Simulation summary

Calculations on the F_O-Mg_Hf associate in m-HfO₂ (charge 0, spin 1/2, on the O site with 3 Hf at a mean 2.08 Å, about C1 symmetry, nucleus: O with 3 Hf at 2.04 to 2.18 Å, 2.64 Å from the atom with the most spin) with HSE06 hybrid DFT (remark: this charge is never the stable one; the sign means little, as η is near 1) yield a ¹⁷O nuclear quadrupole coupling e²Qq/h of 1.48 MHz and an asymmetry parameter η of 0.99. Calculations on Pt_Zr in monoclinic ZrO₂ (P2₁/c) (charge -3, spin 1/2, about C1 symmetry, nucleus: O with 2 Zr at 1.97 to 2.06 Å and 1 Pt at 2.21 Å, 2.21 Å from the atom with the most spin) with r²SCAN on HSE06 geometries (remark: this charge is never the stable one) yield a ¹⁷O nuclear quadrupole coupling e²Qq/h of -2.20 MHz and a N↑ − N↓ in the atom's Voronoi cell of 0.085 electrons. With r²SCAN on HSE06 geometries, we obtain for the C_O-Si_Al associate in alpha-Al₂O₃ (charge 0, spin 1/2, about C1 symmetry, nucleus: O with 4 Al at 1.86 to 1.97 Å, 2.73 Å from the atom with the most spin) a ¹⁷O nuclear quadrupole coupling e²Qq/h of 2.25 MHz and a N↑ − N↓ in the atom's Voronoi cell of 0.041 electrons.